DFT results

m-HfO₂(001) between two Ti₃AlC(001) contacts, Al atom (bonded to 1 F at 1.90 Å and 8 Ti at 2.65 to 3.16 Å; bonded to the added F; 4.1 Å into the electrode from the electrode's outer plane) at interstitial F (4.1 Å into the electrode from the electrode's outer plane) in a stack
functional: r²SCAN ΔSCF
remark: atoms' shifts narrowly missed their lab check; one small model of the interface; the stack's own moments are left out
Al 2p BE (vs. EF, calibrated to one measured line): 72.81 eV